Simulation summary

Ba2Mn3As2O2 (I4/mmm) | PBE (remark: not the ground state) | calculated band gap 0.00 eV
dibismuth tritelluride, isolated sheet | PBEsol | calculated band gap 0.95 eV
orthorhombic ordered W0.5Mo0.5O3 (Cmcm), -3% biaxial strain in the (001) plane | LAK | calculated band gap 0.82 eV
trigonal ordered Ga0.5Al0.5N (P3m1) | PBEsol0 | calculated band gap 4.80 eV